Q: What does rev-vdW-DF2 + harmonic transition-state theory give for outward diffusion of N at the Si-terminated hexagonal MoSi2(10-11) surface (the most weakly bound atom of an adsorbed layer of 5.6 N atoms/nm² (4 per cell), with the others left on the surface, from its most stable site 2.15 to 4.3 Å deep to that up to 2.15 Å deep) (remark: not checked against measurements; the layer reconstructs the surface, and other reconstructions may be lower; a lower route may have been missed)?
A: The rate constant at 200 °C expressed as log₁₀(k/s⁻¹) is 7.3, the rate constant at 300 °C expressed as log₁₀(k/s⁻¹) is 8.3 and the rate constant at 400 °C expressed as log₁₀(k/s⁻¹) is 9.0.

Q: What does DFT-HSE06 give for a nitrogen dopant on an oxygen site complexed with a lithium dopant on a magnesium site in rock-salt magnesia (global-minimum configuration found for each charge state) (remark: not checked against measurements)?
A: The relaxation volume ΔV_rel of the -1 charge state, Fermi energy at the valence band edge is 3.4 Å^3 and the relaxation volume in charge state -1 with the Fermi level at the conduction band minimum is -7.0 Å^3.